First-principles data

Er2RuAu3Sn2 in P-4m2 by PBEsol+DMFT (remark: 4f levels left out) → calculated band gap 0.0 eV
MgLaSn6 in P4/mmm, neutral magnesium antisite on the lanthanum site (Mg_La), 32-atom host supercell by HSE → electronic DOS in a window of about ±0.4 eV centered on the Fermi energy 0.396 states/eV per atom
Cs2CaI3Cl in Immm by r²SCAN (remark: doubtful: the cell and its end members may not have kept one structure) → energy of mixing ΔE_mix (reference states: Cs2CaI4 and Cs2CaCl4, both in space group I4/mmm) -16.54 meV/atom
TiSnSSe3 in Pm by MACE-MPA-0 (machine-learned potential) (remark: doubtful: it includes the strain energy of another functional's geometry) → ΔE_f -0.7 eV per atom